[RPBE//r2SCAN+rVV10] α-cristobalite SiO₂(101) slab with 4.9 single Si–OH groups per square nanometer of surface, reaction O-In(acac)2* + H2O → O-In(OH)(acac)* + Hacac (co-reactant's ligand exchange; following O-H* + In(acac)3 → O-In(acac)2* + Hacac; the grafted In is bonded to one O and one OH of the surface), A_cell = 1.63 nm² (remark: r2SCAN+rVV10 missed its lab check on barriers; a higher saddle may lie on the way; a lower path may exist; the path ends above the lowest product, and the step's own rise may be far lower): overall barrier (largest rise from any state to a later one, desorption included) = 0.63 eV